amorphous InGaZnO₄ with one O atom replaced by N (site: O, original bonds: O–Ga 1.83 Å, O–Ga 1.85 Å, O–Zn 1.96 Å) was studied in r2SCAN (remark: a learned potential made the glass; not checked against measurements, and a related check on crystals missed; a single hole may be bound too weakly; one site in one model), where its E_c − ε(+1/0) equals 1.32 eV, its E_c − ε(0/−1) equals 0.26 eV, its ε(+1/0) − E_v equals 0.12 eV and its ε(0/−1) − E_v equals 1.19 eV.